| compound | case | method | remark | ΔBE(C 1s) relative to C bonded to 3 H and 1 Si in Me2Si(NMe2)2(g) [eV] |
|---|---|---|---|---|
| hydroxylated α-Al2O3(0001), with 15.3 bridging OH per nm² | C atom (in a molecule with no bond to the surface; bonded to 3 H and Si; one of 2 alike) of intact adsorbed SiMe2(NMe2)2, coverage 0.73 per nm² | HSE06 ΔSCF on r2SCAN+rVV10 geometries | not checked against measurements | -0.64 |